revTPSS predicts that the molybdenum phosphide MoP (P6$_3$/mmc, hexagonal) (started as NiAs type) (remark: doubtful: it includes the strain energy of another functional's geometry) has an energy relative to the WC-type phase of 51.09 meV per atom.